Simulation summary

Formula, Case, Theory, Remark, Result
O in-diffusion at Ni/Si-terminated NiSi(111), "axes b < a < c, the most weakly bound atom of an adsorbed layer of 10.4 O atoms/nm² (8 per cell), with the others left on the surface, from its most stable site on the surface to that up to 2.15 Å deep", BEEF-vdW + harmonic transition-state theory on rescaled rev-vdW-DF2 geometries and vibrations, "not checked against measurements; the layer reconstructs the surface, and other reconstructions may be lower; the saddle leads to a state with another adatom moved", log10 k (k in s⁻¹) at 200 °C 0.0; log10 k (k in s⁻¹) at 300 °C 2.3; log10 k (k in s⁻¹) at 400 °C 3.9
gas-phase reaction CH3NHCH2CH2N(CH3)CH3 → CH3N(CH3)CH2CH2NCH2 + H2, -, transition-state theory on ωB97M-V//PBE0-D3(BJ) with Lindemann falloff, this method missed its lab check on main-group rates, "log10 k(T, p) in s⁻¹ for T = 300 °C, p = 100 Pa, bath gas N₂ -14.6"
amorphous carbon-doped silicon oxide (SiCOH) with a methyl/Si molar ratio of two thirds (represented by Si₂₇C₁₈O₄₅H₅₄), "reaction Si-O + NH3 → Si-NH2 + H-O of one molecule with one Si-O bond, for one 1.64 Å Si–O bond selected for low transition-state energy, attacked Si coordinated by 3 O and 1 C, leaving O by 2 Si, Si–O–Si angle 130°", transition-state theory on r2SCAN+rVV10, not checked against measurements; the glass is a bond-switching model; may be several orders of magnitude too high; no tunnelling or back reaction, "log10(k/s⁻¹) at 25 °C, with the molecule already next to the bond -9.0; base-10 logarithm of the per-bond reaction rate in s⁻¹ under equilibrium with the gas phase (p = 1 bar, T = 25 °C) -12.8"
gas-phase reaction Al(CH3CH(CH3)O)(C2H5)2 → AlH(CH3CH(CH3)O)(C2H5) + C2H4, -, transition-state theory on CCSD(T)//PBE0-D3(BJ) with Lindemann falloff, the same calculation in ωB97M-V missed its lab check on main-group rates, "log10 k(T, p) in s⁻¹ for T = 300 °C, p = 100 Pa, bath gas N₂ -1.7"
amorphous HfSiO4, "reaction Hf-O + NH3 → Hf-NH2 + H-O of one molecule with one Hf-O bond, at one 2.07 Å bond picked as typical, with the attacked Hf bonded to 6 O, and the leaving O to 1 Si and 2 Hf at angles of 100° and 141° to the bond", transition-state theory on r2SCAN+rVV10, not checked against measurements; a learned potential made the glass; may be several orders of magnitude too high; the search is unsure in glasses with a metal; the attacked bond doesn't fully break; no tunnelling or back reaction, "log10(k/s⁻¹) at 25 °C, with the molecule already next to the bond -14.6; base-10 logarithm of the per-bond reaction rate in s⁻¹ under equilibrium with the gas phase (p = 1 bar, T = 25 °C) -18.3"
outward O diffusion at Al(111), "from the preferred subsurface site in the top 2.15 Å to the preferred adsorption site, at 2.0 O atoms per nm²", r2SCAN+rVV10 + harmonic transition-state theory on rescaled rev-vdW-DF2 geometries and vibrations, -, log10 k (k in s⁻¹) at 200 °C 0.2; log10 k (k in s⁻¹) at 300 °C 2.5; log10 k (k in s⁻¹) at 400 °C 4.1
amorphous Ta2O5, "reaction Ta-O + H2O → Ta-OH + H-O of one molecule with one Ta-O bond, at one 2.07 Å bond picked as typical, with the attacked Ta bonded to 6 O, and the leaving O to 3 Ta at angles of 106° and 106° to the bond", transition-state theory on r2SCAN+rVV10, not checked against measurements; a learned potential made the glass; other bonds change too; may be several orders of magnitude too high; the search is unsure in glasses with a metal; the attacked bond doesn't fully break; no tunnelling or back reaction, "log10(k/s⁻¹) at 25 °C, with the molecule already next to the bond -1.8; base-10 logarithm of the per-bond reaction rate in s⁻¹ under equilibrium with the gas phase (p = 1 bar, T = 25 °C) -13.2"
gas-phase reaction Zn(N(CH3)2)(C2H5) → ZnH(C2H5) + CH3NCH2, -, transition-state theory on CCSD(T)//PBE0-D3(BJ) with Lindemann falloff, the same calculation in ωB97M-V missed its lab check on main-group rates, "log10 k(T, p) in s⁻¹ for T = 300 °C, p = 100 Pa, bath gas N₂ -3.0"